Q: What does r2SCAN+U shifted to the HSE06 gap give for PbCdNiO4 in Imma?
A: The index of refraction along a at a wavelength of 589 nm is 2.32, the refractive index n along [010] at λ = 589 nm is 2.39 and the index of refraction for c-polarized light (589 nm) is 2.43.

Q: What does r2SCAN shifted to the HSE06 gap + SOC give for BaHfTe3 in Pnma?
A: The index of refraction along a at a wavelength of 589 nm is 3.47, the refractive index n along [010] at λ = 589 nm is 3.61 and the index of refraction for c-polarized light (589 nm) is 3.82.

Q: What does r2SCAN+rVV10 shifted to the HSE06 gap give for Ca3CdSe4 in P4/mmm?
A: The n_o(589 nm) is 2.75 and the index of refraction for c-polarized light (589 nm) is 2.73.

Q: What does r2SCAN shifted to the HSE06 gap + SOC give for CsICl6 in C2/c?
A: The refractive index n along [010] at λ = 589 nm is 2.46, the refractive index at 589 nm at 37° to the c axis is 2.47 and the refractive index n at 48° from [100] (λ = 589 nm) is 2.50.

Q: What does r2SCAN shifted to the HSE06 gap give for CsMgZn3As2P in Pmm2?
A: The index of refraction along a at a wavelength of 589 nm is 3.38, the refractive index n along [010] at λ = 589 nm is 3.46 and the index of refraction for c-polarized light (589 nm) is 3.23.

Task: estimate the r2SCAN+rVV10 shifted to the HSE06 gap result for nitronium nitrate (N2O5).
Answer: n_o(589 nm) 1.71 and index of refraction for c-polarized light (589 nm) 1.88

Task: estimate the r2SCAN shifted to the HSE06 gap result for Pd2GeO6 in Pnnm.
Answer: index of refraction along a at a wavelength of 589 nm 3.14, refractive index n along [010] at λ = 589 nm 3.45 and index of refraction for c-polarized light (589 nm) 3.45

Q: What does r2SCAN shifted to the HSE06 gap give for Ba2PrRuO6 in C2/m?
A: The refractive index n along [010] at λ = 589 nm is 2.35, the index of refraction for c-polarized light (589 nm) is 2.36 and the refractive index along a* (λ = 589 nm) is 2.40.

Task: estimate the r2SCAN+rVV10 shifted to the HSE06 gap result for C15H16N4O in P-1.
Answer: refractive index n at 47° from [100] (λ = 589 nm) 1.56, refractive index at 589 nm at 32° to the c axis 1.89 and n(589 nm) at 29° from the b axis 2.05

Q: What does r2SCAN+rVV10 shifted to the HSE06 gap give for C15H9I2N in P-1?
A: The n(589 nm) at 38° from the b axis is 1.76, the refractive index n at 6° from [100] (λ = 589 nm) is 2.09 and the refractive index at 589 nm at 17° to the c axis is 2.24.

Task: estimate the r2SCAN shifted to the HSE06 gap result for ErS2 in P21/c.
Answer: index of refraction along a at a wavelength of 589 nm 2.80, refractive index n along [010] at λ = 589 nm 3.24 and index of refraction for c-polarized light (589 nm) 3.64

Task: estimate the r2SCAN+rVV10 shifted to the HSE06 gap result for Sr6SbAs2P in P21/c.
Answer: refractive index at 589 nm at 26° to the c axis 3.38, refractive index n at 60° from [100] (λ = 589 nm) 3.60 and refractive index n along [010] at λ = 589 nm 3.82